Formula; Space group; System; Method; Remark; Result
SiI2N(CH3)2(ads) → N(CH3)2(ads) + SiI2(ads) on C54-TiSi2(131), Si/Ti-terminated, Miller indices referred to axes a < b < c; -; -; harmonic transition-state theory on RPBE//rev-vdW-DF2; further bonds break past the saddle; log10 of the backward rate constant in s⁻¹ (300 °C, per site at unit coverages) 6.6
hydroxylated α-Al2O3(0001), with 15.3 bridging OH per nm²; -; band of the O-H stretch of OH bonded to Hf (3 modes per cell) at the reacting site before the step O-H* + O-Hf(OH)3* → (O)2Hf(OH)2* + H2O (earlier: HfCl4 binds at O-H and loses Cl as HCl, then H2O replaces the grafted group's Cl with OH, releasing HCl (three times)), 1.4 nm² cell; r²SCAN+rVV10; not checked against measurements; infrared intensity (per cell, field normal to the surface) 54 km/mol
3C-SiC; F-43m; Si on C's site, net spin 1 μB at charge +1 and 0 μB at charge 0; DD-r²SCAN; "the carrier changes its orbital on the way; from an extrapolated curve; such barriers missed their lab check, and real ones can be far lower"; classical capture barrier from the configuration-coordinate curves (hole capture at charge 0) 0.02 eV
amorphous mixed oxide of indium, gallium and zinc in the atomic proportions 4:1:1; -; "O vacancy holding one H (charge 0; as H on metal; the missing O was bonded to 3 In; nearest metals Ga at 2.0 Å, In at 2.3 Å, In at 2.3 Å, In at 2.6 Å and In at 3.7 Å)"; hybrid DFT (HSE06); "not checked against measurements; a learned potential made the glass; the structure isn't a minimum in HSE06; a separate and much higher structure than the next lower charge's; it may ionize in a larger cell"; energy relative to the mean of the two neighbouring charge states (positive if this form is never stable) 2.55 eV
AlCpCl2 adsorbed on Al/Ru-terminated RuAl(110); -; -; detailed balance with unit sticking on rev-vdW-DF2; "this method missed its lab check on binding energies; an adsorbate's ring lies on the surface, and has nearly left its metal"; "log10 of the desorption rate constant in s⁻¹ (200 °C) -17.6; log10 of the desorption rate constant in s⁻¹ (300 °C) -11.2; log10 of the desorption rate constant in s⁻¹ (400 °C) -6.8"
amorphous mixed oxide of indium, gallium and zinc in the atomic proportions 1:3:6; -; In atom (bonded to 5 O at 2.07 to 2.34 Å), defect-free, quenched sample 7; LAK on r²SCAN geometries; "such values missed their lab check, which had only other elements; a learned potential made the glass"; quadrupole coupling C_Q of ¹¹⁵In 217 MHz
the reaction Ru(cymene)(tmm)* → Ru(cymene)* + tmm* on Ru(0001) precovered with 1.9 tmm per nm²; -; 1.59 nm² cell, cymene: p-cymene, tmm: trimethylenemethane; harmonic transition-state theory on optB88-vdW//rev-vdW-DF2; "the same calculation in rev-vdW-DF2 missed its lab check on clean surfaces' barriers; only an estimate, as no saddle converged; may be too fast, as any rise to the separated fragments isn't counted"; "log10 of the forward rate constant in s⁻¹ (200 °C) -5.6; log10 of the forward rate constant in s⁻¹ (300 °C) -2.3; log10 of the forward rate constant in s⁻¹ (400 °C) 0.1; log10 of the reaction probability per collision from the gas (300 °C, if the layer doesn't block it) -9.4"
GaP (space group F-43m) doped with 3.9×10²⁰ cm⁻³ C occupying 1.56% of the P sublattice; -; periodic array of neutral dopants, at the undoped r2SCAN lattice, no spin-orbit coupling; LAK on r²SCAN geometries; not checked against measurements; number of free holes per dopant 1
the aqueous oxidation of the Ge-Si bond of Ge(OH)3-SiH3 (a cluster model of SiGe) by H2O2 with F⁻; -; 3 further explicit waters, etchant at 1 mol/L, its parts already together, multistep oxidation; r²SCAN-D4/SMD//B3LYP-D4; this method missed its lab check; "Gibbs energy of the third intermediate relative to the separated reactants (with the bond broken and nothing in its place, 25 °C) -36.3 kJ/mol; Gibbs energy of the fourth transition state relative to the separated reactants (Si-F breaks, 25 °C) 15.6 kJ/mol; Gibbs energy of the fourth intermediate relative to the separated reactants (with the bond broken and nothing in its place, 25 °C) -11.0 kJ/mol; Gibbs energy of the fifth transition state relative to the separated reactants (Ge-O forms, O-O breaks and H transfer, 25 °C) 5.0 kJ/mol; Gibbs energy of the product complex relative to the separated reactants (25 °C) -446.2 kJ/mol"
amorphous ternary oxide containing indium and zinc in a mole ratio of 1 to 1; -; "O atom (of a hydroxyl; neighbours Zn at 1.98 Å (which has 4 O), In at 2.15 Å (5 O), Zn at 2.20 Å (4 O); H at 1.004 Å; 1.0 Å from the defect) at interstitial H (charge +1; as a hydroxyl; nearest metals Zn at 2.5 Å, Zn at 2.5 Å, In at 2.6 Å, Zn at 2.9 Å and Zn at 2.9 Å)"; r²SCAN with a full core hole; "such values missed their lab check; a learned potential made the glass"; "shift of the onset of the O K-edge absorption (relative to the same atom without the defect) 2.25 eV; shift of the centroid of the O K-edge absorption (relative to the same atom without the defect) 0.85 eV"
SiH2Cl/CoSi(100) adsorption system (Co/Si-terminated, 4.3 PF3/nm² preadsorbed); -; 1.17 nm² cell; rev-vdW-DF2; -; "shortest bond from adsorbate Si to surface Co 2.27 Å; longest Si-H bond length within the adsorbate 1.50 Å; Si-Cl bond length within the adsorbate 2.10 Å"
N on C's site with added H near the interface of nitrided SiO2 on the polar faces of 4H-SiC; -; 3.8 Å into the 4H-SiC from interface 1, the Si face, (0001), of 4H-SiC against nitrided SiO2; DFT (r2SCAN); "one site in one model; its depth differs with its charge; not checked against measurements"; binding energy (positive if bound) relative to interstitial H 4.9 Å into the 4H-SiC (Fermi level at the VBM of 4H-SiC) -0.29 eV